formula & case & method & remark & band position (harmonic approximation) [cm⁻¹] \\
\hline
Q³ α-cristobalite SiO2(101) surface (4.9 SiOH nm⁻²) & band of the symmetric O-C stretch of CH bonded to two O (mixed with the bend of CH bonded to two O; one mode per cell) at the reacting site after the step O-HfCl3* + HCOOH → O-HfCl2(O2CH)* + HCl (earlier: HfCl4 binds at O-H and loses Cl as HCl), in-plane cell area of 1.6 nm² & GGA-PBEsol & such values missed their lab check in r2SCAN+rVV10; another conformer than in r2SCAN+rVV10; the product may have lower forms & 1354 \\